Computed values

## asymmetric Σ9 [1$\bar{1}$0] (5 5 11)//(1 1 13) tilt boundary in face-centered cubic rhodium
PBEsol + Landauer transport results
remark: the same calculation in r2SCAN missed its lab check; may depend on the cell's size; the boundary changed form in its last relaxation
resistance–area product (RA): 0.407 fΩ m²
mean electron reflectivity seen from the (5 5 11) grain: 48.2 %
mean electron reflectivity seen from the (1 1 13) grain: 49.2 %
Landauer conductance divided by cross-sectional area: 1.198 ×10¹⁵ S/m²

## isolated neutral Ar–Sn atom pair, lowest electronic state found, classical scattering by the repulsive part of the potential, by centre-of-mass energy
scalar-relativistic CCSD(T) results
remark: not checked against measurements
momentum-transfer cross section at 100 eV: 4.60 Å²
momentum-transfer cross section at 300 eV: 2.67 Å²
momentum-transfer cross section at 1000 eV: 1.38 Å²
momentum-transfer cross section at 3000 eV: 0.675 Å²

## a-Al$_{2}$O$_{3}$ with surface OH (rearranged structure) after OH → F exchange at 5.4 sites/nm², 1.11 nm² cell
HSE06//r2SCAN+rVV10 results
remark: a rebuilt layer, which a real surface needn't reach; one patch of a glass that a learned potential made
valence band edge of the top half of the slab, referenced to the vacuum level: -8.31 eV
LUMO level of the upper half of the slab relative to vacuum: -2.20 eV

## O$_{6}$Pb$_{2}$TiZr (R3m), La$_{Pb}$, on the 3a site with 9 O neighbours at a mean 2.77 Å
DFT-HSE06 results
nearest-neighbour La–O distance, charge state +1: 2.49 Å
off-center displacement of La (charge state +1): 0.11 Å
nearest-neighbour La–O distance, charge state 0: 2.47 Å
off-center displacement of La (charge state 0): 0.12 Å

## OH-terminated m-HfO$_{2}$($\bar{1}$11) (terminal OH: 2.3 nm⁻², bridging OH: 2.3 nm⁻²), Hf atom (in HfI3; bonded to 3 I, and to 3 O of the surface) of reacted HfI4 (split into HfI3 (on Hf and O) and I (on Hf)), coverage 0.76 per nm²
HSE06 ΔSCF on r2SCAN+rVV10 geometries results
remark: its lab check passed, but had no case like this; other products may be lower; less sure for a transition metal in a compound
ΔE$_{B}$(Hf 4f7/2) relative to the substrate line: 0.62 eV

## a-In–Ga–Zn–O with cation ratio In:Ga:Zn = 1:1:4, O atom (bonded to 2 In, 1 Ga and 1 Zn; 2.91 Å from the defect) at interstitial H (charge -1; as H on metal; nearest metals In at 1.8 Å, Ga at 2.4 Å, Zn at 2.6 Å, Zn at 2.7 Å and Ga at 3.3 Å)
DFT-r2SCAN results
remark: not checked against measurements; a learned potential made the glass; usually not the lowest form at this charge; without the cell's charged background, about 0.2 eV higher per unit of positive charge; with the core hole its sign may differ
ΔE$_{B}$(O 1s, initial state) with respect to the pristine-film O average: 0.43 eV
O 1s binding energy shift in the initial-state approximation, relative to the same atom without the defect: -0.06 eV

## α-cristobalite SiO$_{2}$(101) slab with single (Q3) silanols at a coverage of 4.9 nm⁻², C atom (in C12H30HfN3; bonded to 2 H, N and C; one of 6 alike) of the adsorbed product of the step O-H* + Hf(NEt2)4 → O-Hf(NEt2)3* + HNEt2, coverage 0.61 per nm²
r2SCAN ΔSCF on r2SCAN+rVV10 geometries results
remark: its lab check passed, but had no case like this; the product may have lower forms
C 1s core-electron binding energy (CEBE) from the adsorbate-free substrate's vacuum level on a scale anchored to one measured line: 290.52 eV

## amorphous SiBCN containing 8 atomic percent hydrogen (modeled as Si$_{28}$B$_{24}$N$_{54}$C$_{8}$H$_{10}$), reaction Si-N + H2O → Si-OH + H-N of one molecule with one Si-N bond, at one 1.84 Å bond picked for a low transition state, with the attacked Si bonded to 4 N, and the leaving N to 3 Si at angles of 108° and 129° to the bond, at the transition state
r2SCAN+rVV10 results
remark: the glass is a bond-switching model
magnitude of the imaginary frequency with all other glass atoms fixed: 261 cm⁻¹
Si(attacked)–N(leaving) distance: 2.40 Å
distance from the molecule-derived O to the attacked Si site: 1.88 Å
O–H distance (O from the molecule, H the transferred atom): 1.03 Å
N···H distance (leaving atom to transferred atom): 1.62 Å

## AgPt$_{5}$Si (P4/mmm), r2SCAN structure
LAK results
average carrier speed at the Fermi level: 6.30 ×10⁵ m/s

## amorphous In-Zn oxide (In:Zn = 1:3), O atom (bonded to 4 Zn; 3.87 Å from the defect) at interstitial H (charge +1; as a hydroxyl; nearest metals Zn at 2.5 Å, Zn at 2.5 Å, Zn at 2.5 Å, Zn at 2.6 Å and Zn at 2.7 Å)
DFT-r2SCAN results
remark: not checked against measurements; a learned potential made the glass; without the cell's charged background, about 0.2 eV higher per unit of positive charge; with the core hole its sign may differ
ΔE$_{B}$(O 1s, initial state) with respect to the pristine-film O average: -0.27 eV
O 1s binding energy shift in the initial-state approximation, relative to the same atom without the defect: 0.03 eV

## gas-phase reaction Mo(CO)3 → Mo(CO)2 + CO
a collision-limit estimate on ωB97M-V//PBE0-D3(BJ) results
remark: not checked against measurements
upper-limit estimate of log10(k$_{∞}$ / s⁻¹) at T = 200 °C: -6.7
upper-limit estimate of log10(k$_{∞}$ / s⁻¹) at T = 300 °C: -2.2
upper-limit estimate of log10(k$_{∞}$ / s⁻¹) at T = 400 °C: 0.9

## (111) surface of silicon with every outermost atom terminated by a single hydrogen atom, etch step (*Si)Si(OH)3 + HCl(g) → *SiH + SiCl(OH)3(g) (HCl breaking the last Si-Si back bond), 1.15 nm² cell
r2SCAN+rVV10 results
zero-point energy term ΔZPE in the reaction barrier from the adsorbed state: -0.03 eV
zero-point vibrational energy (ZPVE) contribution to the transition state energy relative to isolated reactants: 0.01 eV
zero-point energy term in the adsorption energy of the pre-reaction complex: 0.04 eV
ZPE(separated products) − ZPE(separated reactants): 0.04 eV

## Zn/Ti co-doped rocksalt GaN with 4.17% Zn and 4.17% Ti on the cation sites, stress-free, one quasi-random Ga44Zn2Ti2N48 cell
HSE06 on r2SCAN+rVV10 geometries results
remark: the same calculation in r2SCAN+rVV10 missed its lab check
total energy relative to the wurtzite structure: 876.6 meV per formula unit

## substitutional aluminum at the Hf site in the 180° polarization domain wall lying on (100) in Pca2_1 Hf$_{0.5}$Zr$_{0.5}$O$_{2}$, with the tetragonal pattern reversed and the polar layers in register, cations ordered in planes that alternate along c, charge -1, defect at (0, 0, 0) of the non-polar parent's cell, one defect per 51 Å² of wall
r2SCAN+rVV10 results
remark: not checked against measurements; the wall slides freely from some places; the wall is held partway through a step, so it depends on the defects' spacing; uncorrected for its images' field, which can attract the wall
energy of attraction between the defect and the domain wall (negative if they repel): 0.271 eV

## otherwise H-passivated 4H-SiC(000$\bar{1}$) surface with bilayer-high steps, reaction H2O(g) → OH* + H* (dissociative adsorption) at two neighbouring atoms of a step's edge (bare Si and bare Si), 2.62 nm² cell
HSE06-D3(BJ)//r2SCAN+rVV10 results
remark: not checked against measurements; a structure isn't fully relaxed; its electronic state is in doubt
product energy referenced to the separated reactants: -4.11 eV

## SiO$_{2}$/GaN(1$\bar{1}$00) interface with a nearby nitrogen vacancy, 3.4 Å into the GaN from interface 2, at a site bonded to 4 Ga
HISS results
remark: one site in one model; shallow levels aren't counted
most stable defect charge state with the Fermi energy at the valence-band maximum of GaN: 3 e
stable defect charge state at E$_{F}$ = E$_{C}$ of GaN: -1 e

## gaseous AlCpCl2, name: dichloro(cyclopentadienyl)aluminium
binary-encounter-Bethe (BEB) theory on Hartree-Fock orbitals with an ωB97M-V threshold results
remark: not checked against measurements
total ionization cross section at an incident electron energy of 70 eV: 18.8 Å²
total ionization cross section at an incident electron energy of 100 eV: 18.1 Å²
total ionization cross section at an incident electron energy of 200 eV: 14.1 Å²
total ionization cross section at an incident electron energy of 500 eV: 8.17 Å²
total ionization cross section at an incident electron energy of 1000 eV: 4.92 Å²

## amorphous In-Ga-Zn oxide (In:Ga:Zn = 10:1:1), In atom (neighbours O at 2.10, 2.13, 2.21, 2.23, 2.24 and 2.27 Å; nearest metal In at 3.19 Å), defect-free, quenched sample 4
HSE06 ΔSCF on r2SCAN geometries results
remark: not checked against measurements; a learned potential made the glass
In 3d core-level binding energy shift relative to the In average in the defect-free film: -0.15 eV

## MoS$_{2}$/WS$_{2}$/MoS$_{2}$ trilayer with AbA BcB AbA stacking (bottom to top), sites lettered from the bottom, anions in capitals, strained to a common lattice
HSE06 on r2SCAN+rVV10 geometries results
remark: not checked against measurements
theoretical bandgap: 1.4 eV

## a-In–Ga–Zn–O with cation ratio In:Ga:Zn = 4:2:3, O atom (bonded to 1 In and 2 Zn; 3.44 Å from the defect) at interstitial H (charge -1; as H on metal; nearest metals Ga at 1.8 Å, In at 1.8 Å, Zn at 2.5 Å, In at 2.8 Å and Ga at 2.8 Å)
DFT-r2SCAN results
remark: not checked against measurements; a learned potential made the glass; usually not the lowest form at this charge; without the cell's charged background, about 0.2 eV higher per unit of positive charge; with the core hole its sign may differ
ΔE$_{B}$(O 1s, initial state) with respect to the pristine-film O average: -0.08 eV
O 1s binding energy shift in the initial-state approximation, relative to the same atom without the defect: 0.11 eV

## CuAu-ordered Ga$_{0.5}$Al$_{0.5}$As, W$_{Ga}$, an ordered alloy
r2SCAN with HSE06 band edges results
remark: spin-orbit coupling matters here, and is left out; less sure for a partly filled d or f shell
trap level E$_{t}$ − E$_{v}$ (1+/0): 1.14 eV
trap depth E$_{c}$ − E$_{t}$ (1+/0): 0.71 eV
trap level E$_{t}$ − E$_{v}$ (0/1-): 1.73 eV
trap depth E$_{c}$ − E$_{t}$ (0/1-): 0.12 eV

## adlayer of Cp on Al-terminated Al$_{3}$Ti(110), 1.4 nm² cell
rev-vdW-DF2 results
remark: lies above a mixture of thinner and denser layers in rev-vdW-DF2
work function of the adsorbate-covered surface at 5.0 per nm²: 4.03 eV
mean atoms-in-molecules (Bader) net charge per adsorbate at 5.0 per square nanometre: -0.79 e

## gas-phase reaction ScCp2(SMe) → ScCp2 + SMe
CCSD(T)//PBE0-D3(BJ) results
remark: not checked against measurements
BDE at 298 K: 359.3 kJ/mol

## rutile TiO2 with 1 Si for Ti in 8 formula units, (001) film at +2% biaxial strain, space group C2, the ideal rutile cell's axes a ≤ b
PBEsol on r2SCAN+rVV10 geometries results
remark: not checked against measurements
mean Born effective charge Z*$_{aa}$ of Ti: 5.53 e
bb component of the Born effective charge tensor averaged over Ti sites: 5.53 e
site-averaged BEC of Ti along c: 7.20 e
mean Born effective charge Z*$_{aa}$ of Si: 4.51 e
bb component of the Born effective charge tensor averaged over Si sites: 4.51 e
site-averaged BEC of Si along c: 5.42 e